DFT results

Formula; Space group; Case; Theory; Result
Pb2ZrTiO6; P4/mmm; at 2.5 GPa; r2SCAN meta-GGA; "unit-cell edge length a 4.054 Å; cell length c 8.026 Å; theoretical density 8.178 g/cm³; mean nearest-neighbour (NN) spacing 2.140 Å; shortest interatomic distance involving Pb 2.776 Å"
SnPtS2Se2; -; nanosheet, uniaxial ΔL/L0 = +1% along the in-plane direction orthogonal to a shortest lattice vector; PBE0@PBE; theoretical direct gap Eg,dir 2.661 eV